Calculated properties

When the reaction Fe(CO)5 → Fe(CO)4* + CO (neutral ligand's displacement) on SiO2(101) surface (α-cristobalite) bearing 4.9 OH/nm² as single silanols (1.63 nm² cell) is calculated with HSE06-D3(BJ)//r2SCAN+rVV10 (remark: not checked against measurements), the activation barrier from the adsorbed state is 1.64 eV, the ΔE_TS with reactants at infinite separation as reference is 1.06 eV, the E_b,rev referenced to the adsorbed products is 0.48 eV and the overall barrier height, largest energy difference between any state and a later, higher one, counting desorption is 1.64 eV. When a C atom (in C5H2F6O2; bonded to O and 2 C, and to Si of the surface) of reacted hexafluoroacetylacetone (enol) (inserted into a surface Si-Si bond) on F-covered Si(100)-p(2×1) with all dimers doubly occupied (one F per dimer Si) (coverage 0.85 per nm²) is calculated with HSE06 ΔSCF on r2SCAN+rVV10 geometries (remark: not checked against measurements; other products may be lower), the C 1s BE shift from the C site in an isolated Hhfac molecule coordinated to O and 2 C (adjacent non-hydrogen atoms at 1.31, 1.36 and 1.52 Å) is -1.49 eV. When a Hf atom (bonded to 6 O at 1.96 to 2.15 Å; 5.2 Å from the defect's centre; 1.3 Å into the amorphous HfO2 from the SiO2/HfO2 interface nearest the channel's lower face) at interstitial H (charge +1; 0.2 Å into the amorphous SiO2 from the SiO2/HfO2 interface nearest the channel's lower face) in a stack of HfO2/SiO2 gate stack on Si(110) is calculated with r2SCAN ΔSCF on HSE06 geometries (remark: atoms' shifts narrowly missed their lab check; one small model of the interface; without the defect, a final state kept from drawing electrons into an empty level; a final state kept from drawing electrons into an empty level; the frozen core made Hf's shifts 21% too large in test molecules), the Hf 4f chemical shift relative to the same atom in the absence of the defect is 0.01 eV. We ran r2SCAN+rVV10 on the etch step (*N)2(*NH)Si(CH3) + H2O(g) → (*N)2(*NH)Si(OH) + CH4(g) (H2O replacing CH3) on (0001)-oriented β-Si3N4 covered by NH2 and NH species at respective areal densities of 6.0 and 6.0 per nm² (1.50 nm² cell) and found that its pre-reaction highest occupied energy level of the slab with respect to vacuum is -4.31 eV, its vacuum-aligned LUMO level of the starting slab is -0.57 eV, its highest occupied energy level of the slab relative to vacuum after the reaction step and removal of any gaseous product is -4.49 eV and its lowest unoccupied orbital energy ε_LUMO of the slab relative to E_vac (post-step, any volatile product removed) is -0.58 eV. We ran rev-vdW-DF2 on the reaction Co(CH2CHCH2)(CO)3* → Co(CH2CHCH2)(CO)2* + CO* on Co/Si-terminated CoSi(100) precovered with 15.4 H per nm² (1.56 nm² cell) (remark: this method missed its lab check on clean surfaces' barriers; an adsorbed state may be short-lived) and found that its barrier height from the adsorbed reactant to the transition state is 0.43 eV. When a Zn atom (neighbours O at 1.89, 1.95, 2.02 and 2.06 Å; nearest metal In at 3.03 Å; 2.35 Å from the defect) at interstitial H (charge +1; as a hydroxyl; nearest metals Zn at 2.4 Å, Zn at 2.4 Å, In at 2.7 Å, In at 2.9 Å and Ga at 3.0 Å) in amorphous phase of In-Ga-Zn-O with 3:1:1 cation stoichiometry is calculated with r2SCAN ΔSCF (remark: not checked against measurements; a learned potential made the glass; without the cell's charged background, about 0.2 eV higher per unit of positive charge), the Zn 2p XPS binding energy shift vs. the mean over Zn atoms in the defect-free film is 0.29 eV. We ran HSE06 on r2SCAN geometries on a Ga atom (bonded to 5 O at 1.91 to 2.14 Å) in amorphous Ga2O3 (defect-free, quenched sample 5) (remark: such values missed their lab check; a learned potential made the glass) and found that its ⁷¹Ga quadrupole coupling constant (C_Q) is 16.5 MHz. We ran r2SCAN+rVV10 on one H2 molecule in amorphous Sc2O3 (at one cell's lowest site, centred 1.95 Å from the nearest atom of the undisturbed glass, closest contact H to O 1.85 Å, at rest) (remark: a learned potential made the glass; bonds of the glass change; for the intact gas, which may also react with the glass) and found that its largest harmonic wavenumber of the guest species with the host immobilized is 4120 cm^-1, its 2nd highest harmonic normal-mode frequency of the gas species with the glass network fixed is 850 cm^-1, its ω_harm of the guest (3rd highest mode, fixed host) is 780 cm^-1, its harmonic vibrational frequency of the guest's 4th highest mode with the glass atoms frozen is 700 cm^-1, its harmonic vibrational frequency of the guest's 5th highest mode with the glass atoms frozen is 600 cm^-1 and its harmonic vibrational frequency of the guest's 6th highest mode with the glass atoms frozen is 420 cm^-1.